Simulation summary

When gaseous V(SH)3 (name: tris(sulfanyl)vanadium) is calculated with r²SCAN-D4//ωB97X-D3(BJ) (remark: not checked against measurements), the ionisation energy (vertical) is 8.35 eV, the adiabatic ionization energy (AIE) is 7.94 eV, the EA_v is 1.75 eV, the adiabatic electron affinity (AEA) is 2.14 eV and the anion vertical electron detachment energy (VEDE) is 2.56 eV.

When gaseous Sc(SiH3)Cl2 (name: dichloro(silyl)scandium) is calculated with CCSD(T)//ωB97X-D3(BJ) (remark: not checked against measurements), the ionisation energy (vertical) is 9.28 eV, the AIE (cation rearranges) is 8.20 eV, the EA_v is 1.56 eV, the adiabatic electron affinity (AEA) is 1.83 eV and the anion vertical electron detachment energy (VEDE) is 2.09 eV.

We ran PBE0-D3(BJ)//ωB97X-D3(BJ) on gaseous MoOCl2 (name: dichlorooxomolybdenum) (remark: not checked against measurements) and found that its ionisation energy (vertical) is 9.53 eV, its adiabatic ionization energy (AIE) is 9.20 eV, its EA_v is 1.87 eV, its adiabatic electron affinity (AEA) is 1.97 eV and its anion vertical electron detachment energy (VEDE) is 2.06 eV.

When gaseous GeH3(tBu) (name: (tert-butyl)germane) is calculated with r²SCAN-D4//ωB97X-D3(BJ) (remark: not checked against measurements), the ionisation energy (vertical) is 9.41 eV and the adiabatic ionization energy (AIE) is 8.45 eV.

When gaseous GeH4 (name: germane) is calculated with CCSD(T)//ωB97X-D3(BJ), the ionisation energy (vertical) is 12.39 eV.

We ran CCSD(T)//ωB97X-D3(BJ) on gaseous GeMeCl3 (name: trichloro(methyl)germane) (remark: not checked against measurements) and found that its ionisation energy (vertical) is 11.57 eV, its adiabatic ionization energy (AIE) is 10.81 eV, its adiabatic electron affinity (AEA) is 1.12 eV and its anion vertical electron detachment energy (VEDE) is 3.02 eV.

We ran CCSD(T)//ωB97X-D3(BJ) on gaseous Fe(NO)2 (name: dinitrosyliron) (remark: not checked against measurements; not a one-electron transition, so may not be a spectrum's first strong band) and found that its ionisation energy (vertical) is 8.99 eV.

When gaseous AlBr3(SMe2) (name: tribromo(dimethyl sulfide)aluminium) is calculated with CCSD(T)//ωB97X-D3(BJ) (remark: not checked against measurements), the ionisation energy (vertical) is 10.11 eV, the adiabatic ionization energy (AIE) is 9.51 eV, the AEA to a weakly bound anionic complex of fragments is 1.27 eV and the vertical photodetachment energy of the anion (loosely associated fragments) is 5.00 eV.